First-principles data

Task: estimate the GGA-PBEsol result for cristobalite-type aluminum phosphate (I-4, tetragonal) (remark: doubtful: it includes the strain energy of another functional's geometry).
Answer: formation energy from the elements -2.70 eV atom⁻¹
Measurements on AlPO4 (phase not stated) find a formation enthalpy of -1733.8 kJ/mol, or -2.9949 eV/atom (single crystal, 298 K).

Q: What does optB88-vdW give for a 2D sheet of Mn2SeTe (remark: not the ground state; doubtful)?
A: The formation energy from the elements is 0.05 eV atom⁻¹.

Task: estimate the r²SCAN result for Ni3Cu3Sn2 (Amm2, orthorhombic) (remark: doubtful: it includes the strain energy of another functional's geometry).
Answer: formation energy from the elements -0.05 eV atom⁻¹

Task: estimate the MACE-MPA-0 (machine-learned potential) result for TiSnTe (P3m1).
Answer: formation energy from the elements -0.30 eV atom⁻¹

Q: What does PET-OMat-S (machine-learned potential) give for Re3CuZn4 (Im-3m)?
A: The formation energy from the elements is 0.45 eV atom⁻¹.

Task: estimate the r²SCAN result for TaW2 (I4/mmm, tetragonal) (remark: doubtful: it includes the strain energy of another functional's geometry).
Answer: formation energy from the elements -0.11 eV atom⁻¹

Q: What does MACE-MPA-0 (machine-learned potential) give for MnFe4Co3 (Cmm2, orthorhombic)?
A: The formation energy from the elements is 0.02 eV atom⁻¹.

Q: What does PET-OMat-S (machine-learned potential) give for Ga6N5P (P3m1, trigonal)?
A: The formation energy from the elements is -0.37 eV atom⁻¹.

Q: What does MACE-MPA-0+D3(BJ) (machine-learned potential) give for AgInBr2I2 (P2/m, monoclinic)?
A: The formation energy from the elements is -0.81 eV atom⁻¹.

Q: What does LDA give for InB2As3 (P-3m1, trigonal) (remark: doubtful: it includes the strain energy of another functional's geometry)?
A: The formation energy from the elements is 0.26 eV atom⁻¹.

Q: What does PBE+D3(BJ) give for NbW2MoS8 (P-6m2)?
A: The formation energy from the elements is -1.02 eV atom⁻¹.

Q: What does GGA-PBE give for La2ScFeO6 (R-3, rhombohedral) (remark: doubtful: it includes the strain energy of another functional's geometry)?
A: The formation energy from the elements is -2.91 eV atom⁻¹.

Task: estimate the GGA-PBE result for TlCdLaMoO6 (F-43m, cubic).
Answer: formation energy from the elements -1.82 eV atom⁻¹

Task: estimate the r²SCAN result for Na2CdSnO4 (P-6m2, hexagonal) (remark: doubtful: it includes the strain energy of another functional's geometry).
Answer: formation energy from the elements -1.55 eV atom⁻¹

Q: What does GGA-PBE give for Pr2NiGa12 (P4/nbm, tetragonal)?
A: The formation energy from the elements is -0.40 eV atom⁻¹.

Q: What does GGA-PBEsol give for a 2D sheet of Nb2ReS6?
A: The formation energy from the elements is -1.01 eV atom⁻¹.

Q: What does PET-OMAD-S (machine-learned potential) give for InGa3Se4 (P3m1, trigonal) (remark: doubtful: it includes the strain energy of another functional's geometry)?
A: The formation energy from the elements is -0.52 eV atom⁻¹.

Task: estimate the MS2 result for NbTa2MoS8 (P-6m2, hexagonal) (remark: doubtful: it includes the strain energy of another functional's geometry).
Answer: formation energy from the elements -1.02 eV atom⁻¹

Task: estimate the GGA-PBE result for Zr4CN3 (Pm-3m).
Answer: formation energy from the elements -1.76 eV atom⁻¹

Q: What does SevenNet-l3i5 (machine-learned potential) give for Hf4CrN5 (I4/m, tetragonal)?
A: The formation energy from the elements is -1.47 eV atom⁻¹.

Task: estimate the GGA-PBE result for GeTiO4 (F-43m).
Answer: formation energy from the elements -2.27 eV atom⁻¹

Q: What does revPBE give for Ba2ScTaO6 (P4/mmm) (remark: doubtful: it includes the strain energy of another functional's geometry)?
A: The formation energy from the elements is -3.11 eV atom⁻¹.

Task: estimate the GGA-PBE result for HfNbC2 (Imma, orthorhombic).
Answer: formation energy from the elements -0.83 eV atom⁻¹

Task: estimate the GGA-PBEsol result for ScAlO3 (scandium aluminate) (R-3, rhombohedral) (R3 order with 36% unlike pairs).
Answer: formation energy from the elements -3.29 eV atom⁻¹